At the DFT-r2SCAN level, BiAl(BO3)2 (space group R-3, rhombohedral) shows a bulk modulus B of 172 GPa.

According to DFT-r2SCAN, Ba3ZnO4 (space group Pmc21) has a bulk modulus B of 65 GPa.

At the DFT-r2SCAN level, LiGdSiO4 (space group Pnma, orthorhombic) shows a bulk modulus B of 79 GPa.

According to DFT-r2SCAN, BeAl2SnN4 (space group Pmn21, orthorhombic) has a bulk modulus B of 188 GPa.

At the r2SCAN+rVV10 level, SrCaBe(SO4)F4 (space group I-4m2, tetragonal) shows a bulk modulus B of 80 GPa.

According to r2SCAN+rVV10, ordered Cd1.5Zn3.5Cl8 (space group P21/m, monoclinic) has a bulk modulus B of 20 GPa.

At the r2SCAN+rVV10 level, Rh2SnTe (space group P21/m, monoclinic) shows a bulk modulus B of 141 GPa.

According to DFT-r2SCAN, Ba2ZrNbO6 (space group R-3, rhombohedral) has a bulk modulus B of 117 GPa.

At the DFT-r2SCAN level, Sc6B8NF (space group P3m1, trigonal) shows a bulk modulus B of 174 GPa.

According to DFT-r2SCAN, Ba3Pd2 (space group P63/mmc, hexagonal) has a bulk modulus B of 26 GPa.

At the DFT-r2SCAN level, Ag4Cd2Al3 (space group R3m) shows a bulk modulus B of 92 GPa.

At the DFT-r2SCAN level, LiMgScTeO6 (space group R3, rhombohedral) shows a bulk modulus B of 125 GPa.

According to DFT-r2SCAN, V5O12 (space group Pmmn, orthorhombic) has a bulk modulus B of 62 GPa.

According to DFT-r2SCAN, Rh5IrSe8 (space group P2/m, monoclinic) has a bulk modulus B of 135 GPa.

According to DFT-r2SCAN, ScNi3Cu2 (space group Cmmm, orthorhombic) has a bulk modulus B of 161 GPa.

According to DFT-r2SCAN, Ti5Os4 (space group R-3, rhombohedral) has a bulk modulus B of 241 GPa.